Calculated properties

amorphous indium gallium zinc oxide with an atomic ratio of In:Ga:Zn = 5:1:6, In atom (neighbours O at 2.04, 2.04, 2.06 and 2.06 Å; nearest metal Ga at 3.16 Å; 2.24 Å from the defect) at an O vacancy (charge +2; the missing O was bonded to 2 In and 2 Zn; nearest metals Zn at 2.2 Å, In at 2.2 Å, Zn at 2.6 Å, In at 2.6 Å and Ga at 3.3 Å) | r2SCAN ΔSCF (remark: not checked against measurements; a learned potential made the glass; without the cell's charged background, about 0.2 eV higher per unit of positive charge) | ΔBE(In 3d) relative to the In mean in the defect-free film 0.67 eV
6-atom Ni cluster on the β-Si₃N₄(10-10) surface terminated by 4.5 NH₂ and 4.5 NH per nm², unreacted with the surface | rev-vdW-DF2 (remark: the same calculation in r2SCAN+rVV10 missed its lab check; an atom lies within the surface; the flat form isn't level) | energy of the heaped or upright form relative to the flat-lying form -0.55 eV